Al2Ca4O11Si2 (space group #5) by r²SCAN → density ρ 3.62 g/cc, energy above the convex hull of competing phases 34 meV per atom, atomisation energy per atom 6.24 eV/atom
double perovskite Ca2CrO6W by HSE06 → cell volume per atom 11 Å3/atom
CdMg17S18Se18Zn18 (space group #156), (10-10) surface by r²SCAN → surface energy 0.5 J/m^2
Ca2CuO2Cl2 (calcium copper oxychloride) (space group #139) by r²SCAN → bulk elastic modulus 57 GPa
Ba3O5Sc2Te (space group #123) by r²SCAN → bulk elastic modulus 81 GPa
O6Re2Sc (space group #14) by r²SCAN → shear modulus G 121 GPa, Young's modulus E 312 GPa
CO2Ti6 (space group #162) by PBEsol → formation energy per atom -1.5 eV/atom
I6K4Sr (space group #167) by HSE06 → calculated E_g^dir 4.79 eV
B2NiO6Sn (space group #148) by r2SCAN+U → formation energy per atom -2.2 eV/atom
K2NaBP2 (space group C2/m), (10-1) surface by r2SCAN+rVV10 (remark: about 0.6 eV less on a face of like energy) → semi-local DFT electron affinity (EA) 1.16 eV, ionisation potential from a semi-local functional 3.31 eV
BaAg2SiS4 (space group I222) by r2SCAN+rVV10 → shear modulus G 19 GPa, Young's modulus E 51 GPa
ε1-copper germanide (space group #59) by r²SCAN → density ρ 8.86 g/cc, energy above the convex hull of competing phases 10 meV per atom, atomisation energy per atom 3.88 eV/atom, DOS at the Fermi level 0.26 per eV per atom